KAlSe2 (space group I-42d) | HSE06 hybrid DFT | computed band gap: 3.76 eV
Pb2Cd2SeTe3 (space group I4/mmm) | PET-MAD-S 1.6 (machine-learned potential) (remark: without LO-TO splitting) | highest zone-center phonon frequency: 120 cm⁻¹